Sn(SeO$_{3}$)$_{2}$ (tin(IV) selenite) (P2$_{1}$/c), Al replacing Sn, at the defect's most favorable μ limit by r2SCAN with HSE06 band edges (remark: further charges may be stable) => E$_{form}$ at the VBM (q = 0) 1.38 eV, E$_{form}$ at the VBM (q = -1) 2.58 eV
GaInCu$_{2}$S$_{4}$ (I$\bar{4}$), Pr replacing In, at the defect's most favorable μ limit by r2SCAN with HSE06 band edges => E$_{form}$ at the VBM (q = 0) 1.26 eV, E$_{form}$ at the VBM (q = -1) 3.86 eV